- beta-Ga₂O₃, calcium–vacancy complex (CaGa–VGa), charge -1, spin 1/2, on the Ga site with 4 O at a mean 1.84 Å and the Ga site with 6 O at a mean 2.00 Å, about C1 symmetry, nucleus: O with 3 Ga at 1.83 to 1.95 Å, 2.56 Å from the atom with the most spin: PBEsol on HSE06 geometries Fermi contact hyperfine coupling a_iso of ¹⁷O -6.49 MHz, ¹⁷O anisotropic HFCC A_aniso (A∥ = A_iso + 2A_aniso) -2.98 MHz, ¹⁷O quadrupole coupling constant 6.88 MHz, site spin magnetisation (Voronoi-cell integration) 0.018 electrons
- alpha-Al₂O₃ in #167, yttrium–zinc complex (YAl–ZnAl), charge +2, spin 3/2, about C1 symmetry, nucleus: O with 3 Al at 1.87 to 2.01 Å, 4.75 Å from the atom with the most spin: r2SCAN on HSE06 geometries (remark: the ground state is unsure; in a test radical the isotropic part was over 25% off the all-electron value) Fermi contact hyperfine coupling a_iso of ¹⁷O -24.6 MHz, ¹⁷O anisotropic HFCC A_aniso (A∥ = A_iso + 2A_aniso) -30.5 MHz
- monoclinic ZrO2 in P21/c, Hf on Zr's site next to Ti on Zr's site, charge -2, spin 1, about C1 symmetry, nucleus: O with 2 Zr at 2.11 to 2.20 Å, 1 Hf at 2.12 Å and 1 Ti at 2.31 Å, 2.31 Å from the atom with the most spin: DD-PBE0 on HSE06 geometries Fermi contact hyperfine coupling a_iso of ¹⁷O 1.55 MHz, ¹⁷O anisotropic HFCC A_aniso (A∥ = A_iso + 2A_aniso) 0.43 MHz, ¹⁷O quadrupole coupling constant -0.67 MHz, site spin magnetisation (Voronoi-cell integration) 0.025 electrons
- m-HfO₂, tin–tungsten complex (SnHf–WHf), charge -1, spin 1/2, about C1 symmetry, nucleus: O with 1 W at 2.12 Å, 2 Hf at 2.14 to 2.21 Å and 1 Sn at 2.38 Å, 2.12 Å from the atom with the most spin: DD-PBE0 on HSE06 geometries (remark: this charge is never the stable one; may be spin-contaminated) Fermi contact hyperfine coupling a_iso of ¹⁷O 51.7 MHz, ¹⁷O anisotropic HFCC A_aniso (A∥ = A_iso + 2A_aniso) 8.83 MHz, ¹⁷O quadrupole coupling constant -1.63 MHz, site spin magnetisation (Voronoi-cell integration) -0.023 electrons
- alpha-quartz GeO₂ in #152, aluminum incorporated on the germanium sublattice (AlGe), charge +1, spin 1, about C2 symmetry, nucleus: O with 2 Ge at 1.72 to 1.76 Å, 2.74 Å from the atom with the most spin, mean of 2 alike: r2SCAN on HSE06 geometries (remark: in a test radical the isotropic part was over 25% off the all-electron value) Fermi contact hyperfine coupling a_iso of ¹⁷O -3.33 MHz, ¹⁷O anisotropic HFCC A_aniso (A∥ = A_iso + 2A_aniso) -5.57 MHz
- quartz (SiO₂) in #154, fluorine–zirconium complex (FO–ZrSi), charge 0, spin 1/2, about C1 symmetry, nucleus: O with 1 Si at 1.60 Å and 1 Zr at 1.93 Å, 1.93 Å from the atom with the most spin: DD-PBE0 on HSE06 geometries (remark: this charge is never the stable one) Fermi contact hyperfine coupling a_iso of ¹⁷O 4.25 MHz, ¹⁷O anisotropic HFCC A_aniso (A∥ = A_iso + 2A_aniso) -0.98 MHz, ¹⁷O quadrupole coupling constant -2.42 MHz, site spin magnetisation (Voronoi-cell integration) 0.020 electrons
- MgO in Fm-3m, Ga on Mg's site next to a vacancy of Mg, charge +2, spin 3/2, about C2v symmetry, nucleus: O with 6 Mg at 2.09 to 2.14 Å, 5.12 Å from the atom with the most spin, mean of 2 alike: DFT-HSE06 Fermi contact hyperfine coupling a_iso of ¹⁷O -0.74 MHz, ¹⁷O anisotropic HFCC A_aniso (A∥ = A_iso + 2A_aniso) -1.86 MHz, ¹⁷O quadrupole coupling constant -0.83 MHz, asymmetry of the EFG tensor 0.31, site spin magnetisation (Voronoi-cell integration) 0.031 electrons, atomic s spin population ρs (PAW sphere) 0.001 electrons
- rutile TiO₂, osmium incorporated on the titanium sublattice (OsTi), charge 0, spin 1, about D2h symmetry, nucleus: O with 2 Ti at 1.90 to 1.97 Å and 1 Os at 2.01 Å, 2.01 Å from the atom with the most spin, mean of 4 alike: DD-PBE0 on HSE06 geometries Fermi contact hyperfine coupling a_iso of ¹⁷O -1.31 MHz, ¹⁷O anisotropic HFCC A_aniso (A∥ = A_iso + 2A_aniso) -4.31 MHz, ¹⁷O quadrupole coupling constant -3.80 MHz, site spin magnetisation (Voronoi-cell integration) 0.057 electrons
- ordered Hf₀.₅Zr₀.₅O₂ in #7, fluorine–gallium complex (FO–GaHf), polar orthorhombic phase, Hf and Zr in alternate (001) planes, charge -1, spin 1/2, on the O site with 2 Hf and 1 Zr at a mean 2.11 Å, about C1 symmetry, nucleus: O with 1 Ga at 1.97 Å, 1 Hf at 2.09 Å and 1 Zr at 2.10 Å, 1.97 Å from the atom with the most spin: DFT-HSE06 (remark: this charge is never the stable one) Fermi contact hyperfine coupling a_iso of ¹⁷O -114 MHz, ¹⁷O anisotropic HFCC A_aniso (A∥ = A_iso + 2A_aniso) -11.9 MHz, ¹⁷O quadrupole coupling constant -2.70 MHz, asymmetry of the EFG tensor 0.85, site spin magnetisation (Voronoi-cell integration) 0.083 electrons, atomic s spin population ρs (PAW sphere) 0.013 electrons
- B4 ZnO, silver–vacancy complex (AgZn–VZn), charge -2, spin 1/2, about Cs symmetry, nucleus: O with 3 Zn at 1.89 Å, 3.33 Å from the atom with the most spin, mean of 2 alike: DD-PBE0 on HSE06 geometries Fermi contact hyperfine coupling a_iso of ¹⁷O -4.05 MHz, ¹⁷O anisotropic HFCC A_aniso (A∥ = A_iso + 2A_aniso) -1.61 MHz, ¹⁷O quadrupole coupling constant 4.13 MHz, site spin magnetisation (Voronoi-cell integration) 0.009 electrons
- cubic Y₂O₃ in #206, copper incorporated on the yttrium sublattice (CuY), charge +2, spin 1, on the Y site with 6 O at a mean 2.28 Å, about C1 symmetry, nucleus: O with 1 Cu at 1.89 Å and 3 Y at 2.35 to 2.77 Å, 3.0 Å from the atom with the most spin: DD-PBE0 on HSE06 geometries (remark: a lower, rearranged state exists) Fermi contact hyperfine coupling a_iso of ¹⁷O -2.51 MHz, ¹⁷O anisotropic HFCC A_aniso (A∥ = A_iso + 2A_aniso) -3.07 MHz, ¹⁷O quadrupole coupling constant -8.03 MHz, site spin magnetisation (Voronoi-cell integration) 0.034 electrons
- ZrSiO4 in I41/amd, La on Zr's site next to N on O's site, charge 0, spin 1, about Cs symmetry, nucleus: O with 1 Si at 1.60 Å and 2 Zr at 2.14 to 2.27 Å, 2.69 Å from the atom with the most spin, mean of 2 alike: DFT-HSE06 (remark: the ground state is unsure) Fermi contact hyperfine coupling a_iso of ¹⁷O -2.10 MHz, ¹⁷O anisotropic HFCC A_aniso (A∥ = A_iso + 2A_aniso) -3.04 MHz, site spin magnetisation (Voronoi-cell integration) 0.032 electrons, atomic s spin population ρs (PAW sphere) 0.001 electrons, local p-channel spin population (PAW-sphere projection) 0.029 electrons